Formula  Symmetry  Theory  N(E<sub>F</sub>) [per eV per atom]
Se<sub>2</sub>Ta<sub>3</sub>Te<sub>4</sub>  C2/m  r2SCAN+rVV10  0.34
silver arsenide  I4/mmm  r2SCAN meta-GGA  0.26
Ac<sub>2</sub>IrTe  R-3m  r2SCAN+rVV10  0.58
Al<sub>8</sub>RhY<sub>2</sub>  P4/mmm  r2SCAN meta-GGA  0.29
InPd<sub>2</sub>Ti<sub>2</sub>  P4/mbm  r2SCAN meta-GGA  0.75
SbSe<sub>3</sub>Te  P2<sub>1</sub>/m  r2SCAN+rVV10  0.083
N<sub>4</sub>Y<sub>3</sub>Zr<sub>2</sub>  P-3m1  r2SCAN+rVV10  0.22
Ba2Pt  P-3m1  r2SCAN+rVV10  0.44